* elemental silicon-II: DFT (LDA) DOS within ~0.2 eV of E_F 0.344 states/eV per atom, average v_F 12.84 10⁵ m/s, ΔE vs. the cubic diamond phase 254.3 meV atom⁻¹
* CaEuTi2O6 (No. 121): DFT (LDA) DOS within ~0.2 eV of E_F 0.524 states/eV per atom, electron spin polarization in an energy window around E_F 65.61 %, largest local magnetic moment (spin contribution) 6.414 μ_B
* BiRuO3 (No. 99): PW91 DOS within ~0.2 eV of E_F 0.482 states/eV per atom
* CoNi2Cu2 (R3m): DFT-r2SCAN DOS within ~0.2 eV of E_F 0.798 states/eV per atom, electron spin polarization in an energy window around E_F -59.88 %, largest local magnetic moment (spin contribution) 1.992 μ_B
* rock-salt lanthanum monosulphide (No. 225), at a pressure of 1.5 GPa: PBE+SOC DOS within ~0.2 eV of E_F 0.538 states/eV per atom, average v_F 7.319 10⁵ m/s
* Co2PtCu (Cm): BLYP DOS within ~0.2 eV of E_F 1.129 states/eV per atom, average v_F 2.558 10⁵ m/s, electron spin polarization in an energy window around E_F -68.21 %, largest local magnetic moment (spin contribution) 1.705 μ_B
* Hf4Tl3 (No. 191): DFT-PBEsol DOS within ~0.2 eV of E_F 0.284 states/eV per atom
* Cd4Rh2HgSi (No. 160): DFT-PBEsol DOS within ~0.2 eV of E_F 0.377 states/eV per atom